{"compound": "cubic BAs", "space_group": "F-43m, no. 216", "measured": "a = 4.777 Å (cubic, 298 K), density 5.22 g/cm³ (zincblende, 300 K)", "method": "PBEsol", "a [Å]": 4.774, "crystal density [g/cm³]": 5.232, "mean nearest-neighbor separation [Å]": 2.067, "shortest B nearest-neighbor distance [Å]": 2.067}
{"compound": "Ge2SSe", "system": "ultrathin sheet", "method": "PBEsol", "a [Å]": 3.851, "b [Å]": 4.037, "mean nearest-neighbor separation [Å]": 2.443, "geometric thickness (center to center of the outermost atoms) [Å]": 2.492}
{"compound": "Zr5C2N3", "space_group": "C2/m", "method": "r2SCAN", "a [Å]": 10.38, "b [Å]": 4.630, "unit cell dimension c [Å]": 7.339, "crystal density [g/cm³]": 6.948, "mean nearest-neighbor separation [Å]": 2.299, "angle β between the conventional lattice vectors a and c [degrees]": 135.0}
{"compound": "ZnTiIr2", "space_group": "Fm-3m, no. 225", "system": "-0.8% biaxial strain in the (111) plane", "method": "PBE", "a [Å]": 6.106, "crystal density [g/cm³]": 14.52, "mean nearest-neighbor separation [Å]": 2.636, "min. Ti–1NN distance [Å]": 2.636, "maximum distance from Ti to its first-shell neighbors [Å]": 2.669, "strain along the (111) plane normal [%]": 0.568}
{"compound": "PbSiSb2", "space_group": "R3m, no. 160", "system": "at 1 GPa", "method": "rev-vdW-DF2", "a [Å]": 3.751, "unit cell dimension c [Å]": 29.38, "crystal density [g/cm³]": 6.662, "mean nearest-neighbor separation [Å]": 2.716, "min. Pb–1NN distance [Å]": 3.163, "maximum distance from Pb to its first-shell neighbors [Å]": 3.450}
{"compound": "TiWGe", "space_group": "P-62m", "system": "+1% biaxial strain in the (11-20) plane", "method": "r2SCAN", "a [Å]": 7.061, "unit cell dimension c [Å]": 3.340, "crystal density [g/cm³]": 10.63, "mean nearest-neighbor separation [Å]": 2.594, "min. W–1NN distance [Å]": 2.498, "maximum distance from W to its first-shell neighbors [Å]": 2.623}
{"compound": "PtCuNi", "space_group": "F-43m", "method": "PBEsol", "a [Å]": 5.548, "crystal density [g/cm³]": 12.34, "mean nearest-neighbor separation [Å]": 2.402}
{"compound": "Zr4WC5", "space_group": "R-3m, no. 166", "method": "PBEsol", "a [Å]": 3.249, "unit cell dimension c [Å]": 39.85, "crystal density [g/cm³]": 8.324, "mean nearest-neighbor separation [Å]": 2.283, "min. W–1NN distance [Å]": 2.213, "maximum distance from W to its first-shell neighbors [Å]": 2.213}